Computed values

## bare TaN(100) (cubic, distorted), reaction MoO2Br2 → MoOBr2* + O*, surface cell area 1.54 nm²
r2SCAN+rVV10 results
remark: its electronic state is in doubt; other bonds change too; the ideal slab's distortion is peculiar to this cell; the saddle may be that of another motion
dTS(Mo–O) of the bond cleaved in the reaction: 3.13 angstrom
lower bound on ν_imag of the transition state: 119 cm^-1

## amorphous SiO2 with 4.1 × 10¹⁴ F atoms/cm², reaction MoOCl4 → MoOCl4* (with its Mo=O added across a bond of the surface's Si, which opens), surface cell area 1.45 nm²
r2SCAN+rVV10 results
remark: one patch of a glass that a learned potential made; the slab has a lower form
Mo–O separation at the saddle point for the bond that forms: 1.96 angstrom
O–Si separation at the saddle point for the bond that forms: 1.68 angstrom
dTS(O–Si) of the bond cleaved in the reaction: 2.47 angstrom
lower bound on ν_imag of the transition state: 77 cm^-1

## amorphous Ta2O5 with 4.7 OH per nm², reaction Mo(MeCp)(CO)2(NO) → Mo(MeCp)(CO)(NO)* + CO (Mo(MeCp)(CO)2(NO) = dicarbonyl(methylcyclopentadienyl)(nitrosyl)molybdenum), 1.27 nm² cell
r2SCAN+rVV10 results
remark: one patch of a glass that a learned potential made; other bonds change too; the slab has a lower form
Mo–O separation at the saddle point for the bond that forms: 2.14 angstrom
dTS(Mo–C) of the bond cleaved in the reaction: 2.62 angstrom
lower bound on ν_imag of the transition state: 195 cm^-1

## (2×1)-O/Mo(110) with 1/2 ML of O at 3-fold sites, reaction MoO2Cl2 → MoOCl2* + O*, surface cell area 1.12 nm²
r2SCAN+rVV10 results
dTS(Mo–O) of the bond cleaved in the reaction: 2.71 angstrom
lower bound on ν_imag of the transition state: 43 cm^-1

## bare Cu(111), reaction MoO2(acac)2 → MoO(acac)2* + O* (MoO2(acac)2 = bis(acetylacetonato)dioxomolybdenum), 1.48 nm² cell
r2SCAN+rVV10 results
dTS(Mo–O) of the bond cleaved in the reaction: 2.85 angstrom
lower bound on ν_imag of the transition state: 49 cm^-1